Calculated properties

- Mo adatom on pseudomorphic 2 ML Pd/Ru(0001): transition-state theory on r²SCAN+rVV10 (remark: not checked against measurements; functionals disagree on its spin; the added element's arrangement is assumed; only a scale, as the barrier is under 3 kT) rate per path of hopping in the easiest direction (250 °C) 2.1e+11 s⁻¹, rate per path of hopping in the easiest direction (400 °C) 3.6e+11 s⁻¹
- single Mo adatom on the Cu(111) surface whose outermost layer is one-quarter Ga: transition-state theory on RPBE with r²SCAN+rVV10's prefactor (remark: not checked against measurements; the added element's arrangement is assumed; only a scale, as the barrier is under 3 kT) rate per path of hopping in the easiest direction (100 °C) 6.1e+10 s⁻¹, rate per path of hopping in the easiest direction (250 °C) 1.3e+11 s⁻¹, rate per path of hopping in the easiest direction (400 °C) 2e+11 s⁻¹
- graphene-supported single Pt adatom: transition-state theory on rev-vdW-DF2 with r²SCAN+rVV10's prefactor (remark: the same calculation in r2SCAN+rVV10 missed its lab check on barriers; only a scale, as the barrier is under 3 kT) rate per path of hopping in the easiest direction (400 °C) 1.4e+11 s⁻¹
- Au_1 on Ta(110): transition-state theory on RPBE with r²SCAN+rVV10's prefactor (remark: the same calculation in r2SCAN+rVV10 missed its lab check on barriers) rate per path of hopping in the easiest direction (25 °C) 1.4e+06 s⁻¹, rate per path of hopping in the easiest direction (100 °C) 2e+07 s⁻¹, rate per path of hopping in the easiest direction (250 °C) 4.1e+08 s⁻¹, rate per path of hopping in the easiest direction (400 °C) 2.2e+09 s⁻¹
- one adsorbed H atom on the bare (101̄0) surface of GaN: transition-state theory on PBEsol with r²SCAN+rVV10's prefactor (remark: the same calculation in r2SCAN+rVV10 missed its lab check on barriers) rate per path of hopping in the easiest direction (25 °C) 1.7e-18 s⁻¹, rate per path of hopping in the easiest direction (100 °C) 3e-12 s⁻¹, rate per path of hopping in the easiest direction (250 °C) 4.3e-05 s⁻¹, rate per path of hopping in the easiest direction (400 °C) 0.42 s⁻¹
- a single W adatom on W(110) under 3% of biaxial tension: transition-state theory on PBEsol with r²SCAN+rVV10's prefactor (remark: not checked against measurements) rate per path of hopping in the easiest direction (25 °C) 1.1e-05 s⁻¹, rate per path of hopping in the easiest direction (100 °C) 0.030 s⁻¹, rate per path of hopping in the easiest direction (250 °C) 260 s⁻¹, rate per path of hopping in the easiest direction (400 °C) 39000 s⁻¹
- Cu adatom on pseudomorphic 2 ML Pt/Ir(111): transition-state theory on PBEsol with r²SCAN+rVV10's prefactor (remark: not checked against measurements; the added element's arrangement is assumed) rate per path of hopping in the easiest direction (25 °C) 4.5e+09 s⁻¹, rate per path of hopping in the easiest direction (100 °C) 1.6e+10 s⁻¹, rate per path of hopping in the easiest direction (250 °C) 6.7e+10 s⁻¹
- Cu adatom on pseudomorphic 2 ML Ru/Rh(111): transition-state theory on r²SCAN+rVV10 with PBEsol's prefactor (remark: not checked against measurements; the slab's magnetism may be an artefact; the added element's arrangement is assumed; only a scale, as the barrier is under 3 kT) rate per path of hopping in the easiest direction (250 °C) 1.6e+11 s⁻¹, rate per path of hopping in the easiest direction (400 °C) 2.7e+11 s⁻¹
- a single Cl adatom on Al(111): transition-state theory on PBEsol with r²SCAN+rVV10's prefactor (remark: the same calculation in r2SCAN+rVV10 missed its lab check on barriers) rate per path of hopping in the easiest direction (25 °C) 3.6e+10 s⁻¹, rate per path of hopping in the easiest direction (100 °C) 7.7e+10 s⁻¹
- a single Ru adatom on Hf(0001): transition-state theory on PBEsol (remark: the same calculation in r2SCAN+rVV10 missed its lab check on barriers) rate per path of hopping in the easiest direction (25 °C) 1.4e+06 s⁻¹, rate per path of hopping in the easiest direction (100 °C) 2.8e+07 s⁻¹, rate per path of hopping in the easiest direction (250 °C) 8.3e+08 s⁻¹, rate per path of hopping in the easiest direction (400 °C) 5.4e+09 s⁻¹
- single Cu adatom on the Mo(110) surface whose outermost layer is one-quarter Ir: transition-state theory on r²SCAN+rVV10 (remark: not checked against measurements; the added element's arrangement is assumed) rate per path of hopping in the easiest direction (25 °C) 35000 s⁻¹, rate per path of hopping in the easiest direction (100 °C) 1.3e+06 s⁻¹, rate per path of hopping in the easiest direction (250 °C) 7.9e+07 s⁻¹, rate per path of hopping in the easiest direction (400 °C) 7.7e+08 s⁻¹
- single Sb atom adsorbed on monolayer MoS₂: transition-state theory on rev-vdW-DF2 (remark: the same calculation in r2SCAN+rVV10 missed its lab check on barriers; the search for paths was incomplete; a saddle lies slightly off the traced path; assumes that the spin changes freely along the path; the prefactor is assumed, and may be tenfold off) rate per path of hopping in the easiest direction (25 °C) 6.6e+09 s⁻¹, rate per path of hopping in the easiest direction (100 °C) 3.3e+10 s⁻¹, rate per path of hopping in the easiest direction (250 °C) 2.2e+11 s⁻¹, rate per path of hopping in the easiest direction (400 °C) 6.7e+11 s⁻¹
- single Cu adatom on the Co(0001) surface whose outermost layer is one-quarter Ni: transition-state theory on RPBE (remark: not checked against measurements; the added element's arrangement is assumed; only a scale, as the barrier is under 3 kT) rate per path of hopping in the easiest direction (25 °C) 9.5e+10 s⁻¹, rate per path of hopping in the easiest direction (100 °C) 1.7e+11 s⁻¹, rate per path of hopping in the easiest direction (250 °C) 3.2e+11 s⁻¹, rate per path of hopping in the easiest direction (400 °C) 4.5e+11 s⁻¹
- F_1 on Ag(111): transition-state theory on RPBE with r²SCAN+rVV10's prefactor (remark: the same calculation in r2SCAN+rVV10 missed its lab check on barriers) rate per path of hopping in the easiest direction (25 °C) 9.7e+10 s⁻¹
- single Pt adatom on Pt(110)-(1×2), with missing rows: transition-state theory on r²SCAN+rVV10 (remark: this method missed its lab check on barriers; the program warned about an electronic state; the slab's magnetism may be an artefact) rate per path of hopping in the easiest direction (25 °C) 7.9e-08 s⁻¹, rate per path of hopping in the easiest direction (100 °C) 0.00067 s⁻¹, rate per path of hopping in the easiest direction (250 °C) 20 s⁻¹, rate per path of hopping in the easiest direction (400 °C) 6200 s⁻¹
- single Cu atom adsorbed on monolayer 1T-PtSe₂: transition-state theory on rev-vdW-DF2 with r²SCAN+rVV10's prefactor (remark: the same calculation in r2SCAN+rVV10 missed its lab check on barriers) rate per path of hopping in the easiest direction (25 °C) 1.1e+10 s⁻¹, rate per path of hopping in the easiest direction (100 °C) 3.1e+10 s⁻¹
- one adsorbed Cu atom on the bare (101̄0) surface of AlN: transition-state theory on HSE06//r²SCAN+rVV10 with r²SCAN+rVV10's prefactor (remark: the same calculation in r2SCAN+rVV10 missed its lab check on barriers) rate per path of hopping in the easiest direction (25 °C) 850 s⁻¹, rate per path of hopping in the easiest direction (100 °C) 77000 s⁻¹, rate per path of hopping in the easiest direction (250 °C) 1.3e+07 s⁻¹, rate per path of hopping in the easiest direction (400 °C) 2.2e+08 s⁻¹
- a single Mn adatom on monolayer 1T-HfS2: transition-state theory on r²SCAN+rVV10 (remark: this method missed its lab check on barriers; may depend on the cell and k-mesh) rate per path of hopping in the easiest direction (25 °C) 190 s⁻¹, rate per path of hopping in the easiest direction (100 °C) 23000 s⁻¹, rate per path of hopping in the easiest direction (250 °C) 5.3e+06 s⁻¹, rate per path of hopping in the easiest direction (400 °C) 1.1e+08 s⁻¹
- single Fe adatom on the adsorbate-free Ti-terminated TiN(111) face: transition-state theory on r²SCAN+rVV10 with rev-vdW-DF2's prefactor (remark: this method missed its lab check on barriers; functionals disagree on its spin; the slab's magnetism may be an artefact) rate per path of hopping in the easiest direction (25 °C) 1.5e+10 s⁻¹, rate per path of hopping in the easiest direction (100 °C) 4e+10 s⁻¹